Computed values

| crystal | symmetry | case | functional | remark | result |
|---|---|---|---|---|---|
| ZnCdCuO3 | P4mm | - | r2SCAN+rVV10 | - | density of states within about 0.4 eV of the Fermi energy 0.276 states/eV per atom; spin polarization ratio near the Fermi energy -4.75 %; largest local spin magnetic moment μ_spin 0.200 μ_B |
| CuSnO₂ | Pmm2 | - | rev-vdW-DF2 | - | density of states within about 0.4 eV of the Fermi energy 0.378 states/eV per atom; spin polarization ratio near the Fermi energy 1.84 %; largest local spin magnetic moment μ_spin 0.390 μ_B |
| Co₆HfZr₂Si₆ | C2/m | - | LDA | - | density of states within about 0.4 eV of the Fermi energy 0.602 states/eV per atom |
| Pt₄PdNi₃Si₈ | Pm | biaxially strained by -0.8% in the (001) plane | GGA-PBE | - | density of states within about 0.4 eV of the Fermi energy 0.260 states/eV per atom |
| Ti3VO8 | C2/m | -1.5% uniaxial strain along [010] | GGA-PBEsol | doubtful | density of states within about 0.4 eV of the Fermi energy 0.280 states/eV per atom; spin polarization ratio near the Fermi energy 84.83 % |
| ordered Pd₂Si₀.₂₅Ge₀.₇₅ | P6̄m2 | - | LAK | - | density of states within about 0.4 eV of the Fermi energy 0.413 states/eV per atom |
| Sn₂Si₄C₅Ge | Pm | under uniaxial strain of -1.2% in the [100] direction | GGA-PBEsol | - | density of states within about 0.4 eV of the Fermi energy 0.094 states/eV per atom; elastic strain energy 1.134 meV per atom; longitudinal stress in uniaxial tension (+) or compression (−) -2.197 GPa |
| TaWS₂Se₂ | P3m1 | biaxially strained by +1% in the (0001) plane | GGA-PBEsol | - | density of states within about 0.4 eV of the Fermi energy 0.341 states/eV per atom |
| Ti₂NbW₃Al₁₀ | P4mm | biaxially strained by +3% in the (110) plane, cell otherwise fixed | MS2 | - | density of states within about 0.4 eV of the Fermi energy 0.509 states/eV per atom |
| WTi₃O₈ | C2/m | biaxially strained by +1.5% in the (010) plane | GGA-PBE | - | density of states within about 0.4 eV of the Fermi energy 0.470 states/eV per atom; spin polarization ratio near the Fermi energy 24.30 %; largest local spin magnetic moment μ_spin 0.375 μ_B; elastic strain energy 5.097 meV per atom; mean in-plane stress σ∥ (positive = tensile) 5.165 GPa |
| ordered Hf₀.₁₂₅Ti₀.₈₇₅Si | Pmmm | - | vdW-DF2 | - | density of states within about 0.4 eV of the Fermi energy 0.668 states/eV per atom |
| NbTi₃O₈ | C2/m | biaxially strained by +2.4% in the (100) plane | GGA-PBEsol | doubtful: the average over energy may be far from the value at the Fermi level itself, and can even change the other way | density of states within about 0.4 eV of the Fermi energy 0.371 states/eV per atom |
| ordered W₀.₃₇₅Mo₀.₆₂₅N | P3m1 | biaxially strained by +3% in the (0001) plane | revTPSS | doubtful: the average over energy may be far from the value at the Fermi level itself, and can even change the other way | density of states within about 0.4 eV of the Fermi energy 0.383 states/eV per atom |
| Hg6S5Se | C2/m | - | AM05 | doubtful | density of states within about 0.4 eV of the Fermi energy 0.309 states/eV per atom |
| HfZr2N3 | C2/m | C2/m order with 44% unlike pairs | GGA-PBEsol | - | density of states within about 0.4 eV of the Fermi energy 0.301 states/eV per atom |
| Cr₂MnSb₃ | P3̄m1 | - | LDA | doubtful | density of states within about 0.4 eV of the Fermi energy 1.384 states/eV per atom; spin polarization ratio near the Fermi energy 0.62 %; largest local spin magnetic moment μ_spin 3.375 μ_B |
| In3Cu5O4 | Cm | - | SCAN | doubtful | density of states within about 0.4 eV of the Fermi energy 0.194 states/eV per atom |
| Mg₁₀AlAs | Amm2 | under uniaxial strain of +2.4% in the [010] direction | GGA-PBEsol | - | density of states within about 0.4 eV of the Fermi energy 0.396 states/eV per atom; longitudinal stress in uniaxial tension (+) or compression (−) 1.155 GPa |
| ordered Hf₀.₅Zr₀.₅N | P4mm | biaxially strained by -2% in the (001) plane | GGA-PBEsol | - | density of states within about 0.4 eV of the Fermi energy 0.290 states/eV per atom; mean in-plane stress σ∥ (positive = tensile) -16.11 GPa |
| TiIr3O8 | C2/m | +3.6% uniaxial strain along [010], other dimensions held | GGA-PBE | - | density of states within about 0.4 eV of the Fermi energy 0.446 states/eV per atom; elastic strain energy 21.50 meV per atom; longitudinal stress in uniaxial tension (+) or compression (−) 17.05 GPa |
| Co4Pt2TiNiAl8 | Imm2 | +3% biaxial strain in the (001) plane, other dimensions held | optB88-vdW | - | density of states within about 0.4 eV of the Fermi energy 0.577 states/eV per atom |
| Li₂FeS₃ | Cm | - | GGA-PBEsol | - | density of states within about 0.4 eV of the Fermi energy 0.463 states/eV per atom; largest local spin magnetic moment μ_spin 1.729 μ_B |
| Ga₃Al₃N₅As | Cm | biaxially strained by +2% in the (010) plane | GGA-PBE | doubtful | density of states within about 0.4 eV of the Fermi energy 0.061 states/eV per atom |
| ordered Hf₁.₅Zr₀.₅TaN₃ | C2 | - | PW91 | - | density of states within about 0.4 eV of the Fermi energy 0.343 states/eV per atom |
| Nb3WSi8 | Immm | on the lattice of Mo3WSi8 | r²SCAN | - | density of states within about 0.4 eV of the Fermi energy 0.252 states/eV per atom |
| Hf₂ZrNbO₈ | Pmm2 | biaxially strained by -0.75% in the (001) plane | GGA-PBEsol | doubtful | density of states within about 0.4 eV of the Fermi energy 0.261 states/eV per atom |
| TaVCN | P31m | - | GGA-PBE | - | density of states within about 0.4 eV of the Fermi energy 0.608 states/eV per atom |
| Ga₂B₄N₅As | P3m1 | at 1 GPa | PBE+D3 | - | density of states within about 0.4 eV of the Fermi energy 0.187 states/eV per atom |
| ordered Ta₀.₂₅Nb₀.₇₅Co₂ | R3m | biaxially strained by +3% in the (0001) plane | BLYP | - | density of states within about 0.4 eV of the Fermi energy 1.576 states/eV per atom |
| GeSiCSn | P3m1 | - | r²SCAN | - | density of states within about 0.4 eV of the Fermi energy 0.129 states/eV per atom |
| LaCeAl₂Sn₂ | P6̄m2 | - | r²SCAN | doubtful | density of states within about 0.4 eV of the Fermi energy 0.577 states/eV per atom; spin polarization ratio near the Fermi energy 44.98 % |
| HfVO₄ | Pc | - | GGA-PBEsol | - | density of states within about 0.4 eV of the Fermi energy 0.360 states/eV per atom; spin polarization ratio near the Fermi energy 96.03 %; largest local spin magnetic moment μ_spin 0.988 μ_B |